| Compound | Space group | System | Functional | E_vac − E_VBM [eV] |
|---|---|---|---|---|
| B2S2O9 | C2 | (0 0 1) surface, terminated by O over SO, from the bulk band edges | DFT-HSE06 | 10.78 |
| double perovskite Ba2MgMoO6 | - | (1 1 0) surface, terminated by 2 O over Ba2MgMoO2, from the bulk band edges | DFT-r2SCAN | 6.13 |
| TiVO4 | C2/m | (0 0 1) surface, terminated by O over VO, from the bulk band edges | DFT-HSE06 | 8.20 |
| Ag2In2Se3S | C2 | (2 0 -1) surface, terminated by Ag over S, from the bulk band edges | DFT-HSE06 | 6.08 |